Simulation summary

According to r²SCAN+U, CsIn2PuCl6 (C2) has a formation energy relative to the convex hull of 40 meV per atom and a density ρ of 3.57 g/cm3. At the r²SCAN+rVV10 level, C32H28N4NiO8 (P-1) shows a bulk modulus B of 17 GPa. At the r²SCAN+U level, Ac2MnInO6 (C2/m) shows a formation energy per atom of -2.91 eV/atom. According to r2SCAN, Sr2AlSi3 (Imm2) has an electronic density of states at the Fermi level N(EF) of 0.36 per eV per atom. At the r2SCAN level, FrSeO2F (P21/m) shows an electron density-of-states effective mass of 4.3 m₀, an effective DOS Nc (T = 300 K) of 2.2e+20 cm⁻³, an E_CB2 − E_CB1 of 0.03 eV, an effective mass of holes of 5.3 m₀, a hole DOS effective mass of 4.9 m₀ and a NV (300 K) of 2.8e+20 cm⁻³. At the r2SCAN level, Sc3IrGa2Al3 (P-62m) shows a reflectance (λ = 450 nm) of 48 %, a reflectance (λ = 550 nm) of 56 %, a reflectance (λ = 633 nm) of 53 % and a reflectance (λ = 650 nm) of 51 %. According to r²SCAN+U, Rb2KCeBr6 (P21/c) has a Bader partial charge averaged over Rb sites of 0.87 e, a Bader partial charge averaged over K sites of 0.85 e, a Bader partial charge averaged over Ce sites of 2.00 e and a Bader partial charge averaged over Br sites of -0.76 e. At the r2SCAN level, Ti3CoC (Cmcm) shows a 3d-projected electron count per Ti site in the occupied bands of 2.8, a centre of gravity of the occupied Ti 3d states with respect to the Fermi energy of -1.85 eV, a 3d-projected electron count per Co site in the occupied bands of 7.8, a centre of gravity of the occupied Co 3d states with respect to the Fermi energy of -2.04 eV, a 2p-projected electron count per C site in the occupied bands of 3.4 and a centre of gravity of the occupied C 2p states with respect to the Fermi energy of -3.24 eV.